ilmenite MgTiO3 (uniaxial strain ε = -3.6% along [1-100]) was studied in r2SCAN, where its strain energy equals 11.66 meV atom⁻¹ and its uniaxial stress σ (positive in tension) equals -10.17 GPa.
Within MACE-MPA-0 (machine-learned potential), Sn5Ge2Si3 (No. 44) (biaxial ε∥ = -1.6%, (100) plane) is found to have a strain energy of 3.865 meV atom⁻¹ and an average in-plane normal stress (+ tensile, − compressive) of -1.414 GPa.
TiSnS4 (No. 156) (biaxial ε∥ = -1%, (0001) plane) was studied in r2SCAN+rVV10, where its strain energy equals 2.369 meV atom⁻¹ and its average in-plane normal stress (+ tensile, − compressive) equals -1.800 GPa.
Within PBEsol, CaGaAlSe2S2 (No. 4) (biaxial ε∥ = -0.8%, (010) plane) is found to have a strain energy of 1.024 meV atom⁻¹ and an average in-plane normal stress (+ tensile, − compressive) of -0.849 GPa.
zinc-blende BN (uniaxial strain ε = +1.2% along [001]) was studied in non-SCC DFTB (tight binding), where its strain energy equals 1.754 meV atom⁻¹ and its uniaxial stress σ (positive in tension) equals 7.350 GPa.
Within HISS, PbCdSn2Se4 (No. 10) (biaxial ε∥ = -0.8%, (001) plane) is found to have a strain energy of 0.892 meV atom⁻¹ and an average in-plane normal stress (+ tensile, − compressive) of -0.680 GPa.
zinc-blende AlP (uniaxial strain ε = +1% along [110]) was studied in PET-OMAD-S (machine-learned potential), where its strain energy equals 0.666 meV atom⁻¹ and its uniaxial stress σ (positive in tension) equals 1.089 GPa.
Within MS-B86bl, t-HfO2 (strained +5.4% in shear between [001] and [110]) is found to have a strain energy of -0.227 meV atom⁻¹ and a shear stress of 0.045 GPa.